DFT results

| compound | symmetry | method | result |
|---|---|---|---|
| ZrNi3 | R-3m | r2SCAN | resistivity × MFP, worst axis 48.5 ×10⁻¹⁶ Ω m² |
| Pt2Ni8Sb | C2/m | r2SCAN | resistivity × MFP, worst axis 12.7 ×10⁻¹⁶ Ω m²; spin polarization P of the electric current 63 % |